Task: estimate the LDA result for ordered ZnS₀.₅Te₀.₅ [R3m, no. 160].
Answer: calculated smallest valence-to-conduction band gap at the same k-point 0.160 eV

Task: estimate the r2SCAN+SOC result for CaZnSn [C2/m].
Answer: formation enthalpy -0.5 eV atom⁻¹

Task: estimate the PBEsol result for Li₂AgBiCl₆ [R3, no. 146] (remark: without LO-TO splitting).
Answer: highest phonon wavenumber at q = 0 (without LO–TO splitting) 265 cm-1

Q: What does r2SCAN+rVV10 give for CsLiZrF₆ [P312, no. 149]?
A: The mean atomic volume is 18 Å3/atom.

Task: estimate the PBEsol result for Ag₂AsS₃ [Imm2, no. 44] (-4.5% biaxial strain in the (100) plane, other dimensions held).
Answer: mean nearest-neighbour (NN) spacing 2.296 Å, d_min(As–first shell) 2.206 Å and distance from As to its farthest first-shell neighbor 2.336 Å

Q: What does PET-OMAD-S (machine-learned potential) give for TlAlPAs [R3m, no. 160] (remark: without LO-TO splitting)?
A: The highest phonon wavenumber at q = 0 (without LO–TO splitting) is 402 cm-1.

Q: What does OFR2 give for 2H-AgAlO₂ (+3.38% shear strain between [11-20] and [0001])?
A: The calculated smallest valence-to-conduction band gap at the same k-point is 2.689 eV.

Task: estimate the PET-OMat-S (machine-learned potential) result for Ta₃Ni₂ [I4/mmm, no. 139].
Answer: lowest zone-center optical phonon frequency (negative if imaginary) 93.83 cm-1